Calculated properties

| formula | space group | system | method | ground-state partial charge on lithium from Bader analysis [e] |
|---|---|---|---|---|
| sphalerite ZnSe | - | Li on the Zn site paired with Cl on the Se site, charge 0, atom: Li with 1 Cl at 2.46 Å and 3 Se at 2.48 Å, part of the defect | r²SCAN | 0.86 |
| diamond-cubic Ge | Fd3̄m, cubic | Li at an interstitial site paired with In at a substitutional site, at the measured lattice, charge 0, atom: Li with 9 Ge at 2.57 to 2.87 Å and 1 In at 2.59 Å, part of the defect | r²SCAN | 0.84 |